Computed values

tungsten silicide (space group I4/mmm) (C11b structure, in hydrostatic tension) was studied in r2SCAN (remark: not checked against measurements; in r2SCAN an instability sets in before the peak), where its theoretical isotropic tensile strength σth (first peak in true stress) equals 35.5 GPa, its mean linear engineering strain corresponding to the ideal strength equals 12 % and its theoretical strength σth as a fraction of the triaxial elastic modulus 3B equals 0.051.